Simulation summary

Within r2SCAN, Dy₅Ge₃C in P6₃/mcm, hexagonal is found to have an absorption cross section per unit volume of a small sphere in water from 400 to 700 nm of 15 μm²/μm³ and an absorption cross section per unit volume of a small sphere in water from 700 to 1350 nm of 6.4 μm²/μm³.

Y₄SnSe₂S in Imma, orthorhombic was studied in r2SCAN+rVV10, where its absorption cross section per unit volume of a small sphere in water from 400 to 700 nm equals 19 μm²/μm³ and its absorption cross section per unit volume of a small sphere in water from 700 to 1350 nm equals 15 μm²/μm³.

PdSe in P6₃/mmc, hexagonal was studied in r2SCAN, where its absorption cross section per unit volume of a small sphere in water from 400 to 700 nm equals 34 μm²/μm³ and its absorption cross section per unit volume of a small sphere in water from 700 to 1350 nm equals 3.2 μm²/μm³.

Within r2SCAN, Ca₂Au₃Sn in Pmm2, orthorhombic is found to have an absorption cross section per unit volume of a small sphere in water from 400 to 700 nm of 23 μm²/μm³ and an absorption cross section per unit volume of a small sphere in water from 700 to 1350 nm of 8.4 μm²/μm³.

Within r2SCAN, SrLaRh2In4 in Amm2 is found to have an absorption cross section per unit volume of a small sphere in water from 400 to 700 nm of 16 μm²/μm³ and an absorption cross section per unit volume of a small sphere in water from 700 to 1350 nm of 6.8 μm²/μm³.

Within r2SCAN+rVV10, Sr₂InBi₂ in Cmc2₁, orthorhombic is found to have an absorption cross section per unit volume of a small sphere in water from 400 to 700 nm of 11 μm²/μm³ and an absorption cross section per unit volume of a small sphere in water from 700 to 1350 nm of 4.9 μm²/μm³.

VFeZn2 in I4/mmm was studied in r2SCAN, where its absorption cross section per unit volume of a small sphere in water from 400 to 700 nm equals 14 μm²/μm³ and its absorption cross section per unit volume of a small sphere in water from 700 to 1350 nm equals 5.2 μm²/μm³.

Within r2SCAN, Sc₂ZrCu in P4/mmm, tetragonal is found to have an absorption cross section per unit volume of a small sphere in water from 400 to 700 nm of 21 μm²/μm³ and an absorption cross section per unit volume of a small sphere in water from 700 to 1350 nm of 5.7 μm²/μm³.

Within r2SCAN+rVV10, Ca₂P in I4/mmm, tetragonal is found to have an absorption cross section per unit volume of a small sphere in water from 400 to 700 nm of 5.7 μm²/μm³ and an absorption cross section per unit volume of a small sphere in water from 700 to 1350 nm of 2.9 μm²/μm³.

La₄GeSbTe₂ in P2/m, monoclinic was studied in r2SCAN+rVV10, where its absorption cross section per unit volume of a small sphere in water from 400 to 700 nm equals 12 μm²/μm³ and its absorption cross section per unit volume of a small sphere in water from 700 to 1350 nm equals 5.2 μm²/μm³.

Within r2SCAN, LaPdAuSi₂ in I-4m2, tetragonal is found to have an absorption cross section per unit volume of a small sphere in water from 400 to 700 nm of 19 μm²/μm³ and an absorption cross section per unit volume of a small sphere in water from 700 to 1350 nm of 7.6 μm²/μm³.

MgPdAu₄ in C2/m, monoclinic was studied in r2SCAN, where its absorption cross section per unit volume of a small sphere in water from 400 to 700 nm equals 24 μm²/μm³ and its absorption cross section per unit volume of a small sphere in water from 700 to 1350 nm equals 4.3 μm²/μm³.

Within r2SCAN, La₃Ga₃Al₈ in Immm, orthorhombic is found to have an absorption cross section per unit volume of a small sphere in water from 400 to 700 nm of 11 μm²/μm³ and an absorption cross section per unit volume of a small sphere in water from 700 to 1350 nm of 3.6 μm²/μm³.

Within r2SCAN, Ag₂Au₈Bi in C2/m, monoclinic is found to have an absorption cross section per unit volume of a small sphere in water from 400 to 700 nm of 22 μm²/μm³ and an absorption cross section per unit volume of a small sphere in water from 700 to 1350 nm of 2.9 μm²/μm³.

Within r2SCAN, Sr₃Ir₄In₄ in I-43m, cubic is found to have an absorption cross section per unit volume of a small sphere in water from 400 to 700 nm of 22 μm²/μm³ and an absorption cross section per unit volume of a small sphere in water from 700 to 1350 nm of 8.0 μm²/μm³.

Within r2SCAN, PtRhO2 in R-3m is found to have an absorption cross section per unit volume of a small sphere in water from 400 to 700 nm of 15 μm²/μm³ and an absorption cross section per unit volume of a small sphere in water from 700 to 1350 nm of 8.1 μm²/μm³.

NbV₄Mo₃ in Pmmm, orthorhombic was studied in r2SCAN, where its absorption cross section per unit volume of a small sphere in water from 400 to 700 nm equals 10 μm²/μm³ and its absorption cross section per unit volume of a small sphere in water from 700 to 1350 nm equals 4.2 μm²/μm³.

Within r2SCAN, Zr6NbAl5 in P2/m is found to have an absorption cross section per unit volume of a small sphere in water from 400 to 700 nm of 13 μm²/μm³ and an absorption cross section per unit volume of a small sphere in water from 700 to 1350 nm of 4.0 μm²/μm³.

Lu₃C₂H in Immm, orthorhombic was studied in r2SCAN, where its absorption cross section per unit volume of a small sphere in water from 400 to 700 nm equals 12 μm²/μm³ and its absorption cross section per unit volume of a small sphere in water from 700 to 1350 nm equals 4.8 μm²/μm³.

CaY2Cu4Ga2 in C2/m was studied in r2SCAN, where its absorption cross section per unit volume of a small sphere in water from 400 to 700 nm equals 30 μm²/μm³ and its absorption cross section per unit volume of a small sphere in water from 700 to 1350 nm equals 4.3 μm²/μm³.

Within r2SCAN+rVV10, Sr3Zn2Bi4 in C2/m is found to have an absorption cross section per unit volume of a small sphere in water from 400 to 700 nm of 12 μm²/μm³ and an absorption cross section per unit volume of a small sphere in water from 700 to 1350 nm of 5.4 μm²/μm³.

Within r2SCAN, Y₂TaPd₉ in P4/mmm, tetragonal is found to have an absorption cross section per unit volume of a small sphere in water from 400 to 700 nm of 9.1 μm²/μm³ and an absorption cross section per unit volume of a small sphere in water from 700 to 1350 nm of 1.8 μm²/μm³.

Within r2SCAN, LaPtCuSn2 in P4/nmm is found to have an absorption cross section per unit volume of a small sphere in water from 400 to 700 nm of 18 μm²/μm³ and an absorption cross section per unit volume of a small sphere in water from 700 to 1350 nm of 8.1 μm²/μm³.

Within r2SCAN, ScRuGa₃ in Pm-3m, cubic is found to have an absorption cross section per unit volume of a small sphere in water from 400 to 700 nm of 14 μm²/μm³ and an absorption cross section per unit volume of a small sphere in water from 700 to 1350 nm of 4.7 μm²/μm³.